First-principles data

Calculations on LaCoIn5 (P4/mmm) with DFT (r2SCAN) yield a sum of the elastic compliance constants s$_{11}$ and s$_{12}$ at 0 K of 8.20 1/TPa, a s$_{13}$(0 K) of -2.59 1/TPa and a s$_{33}$(0 K) of 10.0 1/TPa.
With r2SCAN and r2SCAN+rVV10, we obtain for AgLaSeS (R$\bar{3}$m) a highest LO frequency of the IR-active modes of 298 cm⁻¹.